[DFT-LDA] CdNa2SnTe4 (I-42m), (100) facet, d_slab = 4.1 Å: ionization energy = 5.5 eV
[DFT-LDA] trigonal Te (P3121), (0001) surface, 17.9 Å film (remark: doubtful): ionization energy = 5.3 eV [expt.: Te (P3121): ionisation energy = 4.9 eV (photoemission threshold)]
[HSE06@PBE] AlIn3P4 (P3m1), (11-20) facet, d_slab = 4.1 Å: ionization energy = 6.1 eV
[r²SCAN+D3(BJ)] β-GaSe (P63/mmc), sheet, 1 layer: ionization energy = 6.2 eV [expt.: GaSe (phase not stated): ionisation energy = 5.4 eV]
[DFT-LDA] romarchite (OSn), two-dimensional structure, 1L nanosheet: ionization energy = 5.5 eV [expt.: OSn (P4/nmm): ionisation energy = 4.65 eV (film, p-type, measured in air, photoelectron spectroscopy in air)]
[LAK] Al6As2P3Sb (C2), (100) facet, d_slab = 12.0 Å: ionization energy = 5.6 eV
[optB88-vdW] AlGaP2 (P3m1), (11-20) facet, d_slab = 9.6 Å: ionization energy = 5.7 eV
[GGA-PBE] AsAuTe2 (P3m1), (11-20) facet, d_slab = 7.0 Å: ionization energy = 4.3 eV
[GGA-PBE] AsGa2P (Cm), (010) facet, d_slab = 11.7 Å: ionization energy = 5.2 eV
[HSE06@PBE] α-GeTe (R3m), (11-20) surface, 12.7 Å film: ionization energy = 5.0 eV
[rSCAN] AsB2Sb (R3m), (11-20) facet, d_slab = 3.5 Å: ionization energy = 5.4 eV
[PBE+D3] Bi4BrCl3O4 (Amm2), two-dimensional structure, 1L nanosheet: ionization energy = 7.4 eV